Calculated properties

* OH/Si(111) at full coverage, one OH per surface Si atom, one impact of a neutral 25 eV Ar atom, incident along the normal, aimed at a point 0.1 Å from the highest Si atom, on a line that passes 0.70 Å from H 2.1 Å above the top and 0.18 Å from O 1.7 Å above the top, slab at 0 K, at the moment of the greatest force on the projectile: r2SCAN molecular dynamics (remark: one trajectory, not a mean) force on the projectile 27.9 eV/Å, distance from the projectile to the nearest O atom 1.61 Å, depth of the projectile (below the host's highest atom, negative above it) -2.97 Å, kinetic energy of the projectile 9.24 eV
* a-Ru₅₀Ti₅₀, melt-quenched, static structure: r2SCAN + Kubo-Greenwood on PBEsol geometries (remark: this method missed its lab check on glasses; a learned potential made the glass) residual resistivity 167 μΩ cm
* Cu (space group Fm3̄m, #225), substitutional Ag-P pair (both on Cu sites), 108-site supercell, pair separation 4.38 Å, lattice-site separation 4.37 Å, 2 common host neighbors: r2SCAN change in the relaxation volume on pairing -0.2 Å³, largest displacement of a host atom 0.07 Å, Bader charge of Ag -0.17 e, shortest Ag-Cu distance 2.59 Å, displacement of Ag off the lattice site 0.00 Å, Bader charge of P -0.57 e
* Ta (space group Im3̄m, #229), P–vacancy complex, P in 14-fold Ta coordination: r2SCAN (remark: not checked against measurements) binding energy of interstitial P to the vacancy (positive if they attract, without zero-point energy) 3.77 eV, binding energy of interstitial P to the vacancy (positive if they attract, with zero-point energy) 3.83 eV
* a-GaZnO (Ga:Zn = 1:1), Ga atom (bonded to 4 O; 3.66 Å from the defect) at interstitial H (charge -1; as a hydroxyl; nearest metals Zn at 2.2 Å, Ga at 2.5 Å, Zn at 2.5 Å, Zn at 2.7 Å and Ga at 3.0 Å): r2SCAN (remark: not checked against measurements; a learned potential made the glass; metals trap two of the electrons; without the cell's charged background, about 0.2 eV higher per unit of positive charge; with the core hole its sign may differ) initial-state Ga 1s binding-energy shift (relative to its element's mean in the defect-free film) 0.01 eV, initial-state Ga 1s binding-energy shift (relative to the same atom without the defect) 0.00 eV
* Si3H8 adsorbed on Si-terminated PtSi(011) (axes b < a < c) precovered with 3.8 CH2CHCH2 per nm², A = 1.58 nm²: rev-vdW-DF2 net Bader charge on the adsorbate -0.01 e, work function change on adsorption 0.03 eV, highest harmonic wavenumber of the adsorbate 2168 cm-1
* Cu₂O (space group Pn3̄m, #224), O-site Cl, μ_tot(q = +1) = 0 μB, μ_tot(q = 0) = 1 μB: HSE06 (remark: it has rearranged away from the named sites; one charge is never the lowest (negative U); one vibration describes it poorly; such values missed their lab check) Huang Rhys factor (charge +1, from the geometry of charge 0) 61, effective phonon energy (charge +1, along the +1/0 configuration coordinate) 15 meV, effective phonon energy (charge 0, along the +1/0 configuration coordinate) 17 meV, emission width at 0 K (hole capture at charge 0) 0.15 eV
* the aqueous oxidation of the Si-H bond of Si(SiH3)F2-H (a cluster model of silicon) by ClO⁻, 3 further explicit waters, etchant at 1 mol/L, multistep oxidation: DLPNO-CCSD(T)/CBS//B3LYP-D4 plus ωB97M-V/SMD solvation (remark: this method missed its lab check; no saddle was found, so a constrained structure stands in for it) Gibbs energy of the first transition state relative to the separated reactants (Si-O forms, 25 °C) 41.5 kJ/mol
* CH₃CHCCHCCHCH/CoSi₂(110) with mixed Co/Si termination: RPBE//rev-vdW-DF2 (remark: the same calculation in rev-vdW-DF2 missed its lab check) formation energy (against CH4(g) and H2(g)) 8.21 eV
* rutile GeO₂, Ge-site Pd: HSE06 distance from the Pd atom to its nearest neighbour, O (charge 0) 1.94 Å, displacement of the Pd atom from the lattice site (charge 0) 0.00 Å, distance from the Pd atom to its nearest neighbour, O (charge -1) 1.97 Å, displacement of the Pd atom from the lattice site (charge -1) 0.00 Å
* α-cristobalite SiO2(101) with 4.9 single silanols per nm², band of the O-H stretch of weakly hydrogen-bonded OH bonded to Si (the higher in wavenumber of 2 such; 2 modes per cell) at the reacting site before the step O-SiMe3* + BCl3 → O-BCl2* + SiMe3Cl (earlier: SiMe3(NMe2) binds at O-H and loses NMe2 as HNMe2), 1.6 nm² cell: rev-vdW-DF2 (remark: such values missed their lab check in r2SCAN+rVV10) harmonic wavenumber (intensity-weighted mean) 3608 cm-1
* HfN (space group Fm3̄m, #225), Cl dopant at an N lattice site, cation-plane coherent TB on (111),: PBEsol on r2SCAN geometries (remark: not checked against measurements; the reference site may not be converged) segregation energy (on the site nearest the fault plane, negative if bound) -0.248 eV
* bare monoclinic ZrO2(001), C atom (in C2H5O; bonded to 3 H and C) of reacted EtOH (split into C2H5O (on Zr) and H (on O)), coverage 0.93 per nm²: r2SCAN ΔSCF on r2SCAN+rVV10 geometries (remark: its lab check passed, but had no case like this; the surface is metastable, as it has a lower form; other products may be lower) core-level C 1s binding energy (from the vacuum level of the adsorbate-free surface, calibrated to one measured line) 290.05 eV
* wurtzite GaN (space group P6₃mc, #186), pair made of N-site F and Ga-site Mn, charge -1, spin 5/2, about C1 symmetry, nucleus: Ga with 4 N at 1.91 to 1.97 Å, 3.15 Å from the atom with the most spin: DD-PBE0 on HSE06 geometries (remark: the isotropic part lacks core polarization) isotropic ⁶⁹Ga hyperfine coupling a 9.35 MHz, axial ⁶⁹Ga hyperfine coupling b (A∥ = a + 2b) 0.64 MHz
* gaseous InH2(iPr), name: dihydrido(isopropyl)indium: binary-encounter-Bethe (BEB) theory on G0W0 levels//ωB97X-D3(BJ) (remark: not checked against measurements) electron energy at the peak of the ionization cross section 71 eV
* hydroxylated bixbyite In2O3(111), with 3.4 bridging OH per nm², band of the antisymmetric Hf-Cl stretch of Cl bonded to Hf (mixed with the antisymmetric In-O stretch of O bonded to Hf and three In; the higher in wavenumber of 2 such; one mode per cell) at the reacting site after the step O-H* + HfCl4 → O-HfCl3* + HCl, 1.8 nm² cell: rev-vdW-DF2 (remark: the product may have lower forms) mean length of the stretching bonds 2.359 Å